Q: What does PBE+D3(BJ) give for trigonal Zn$_{2}$Cl$_{3}$Br (P3m1)?
A: The frequency of the lowest Γ-point optical mode (negative values denote imaginary frequencies) is 21.04 cm⁻¹ and the average ε$_{∞}$ is 3.797.

Q: What does MACE-MPA-0 (machine-learned potential) give for cubic Co$_{4}$MoTi (F$\bar{4}$3m)?
A: The frequency of the lowest Γ-point optical mode (negative values denote imaginary frequencies) is 36.43 cm⁻¹.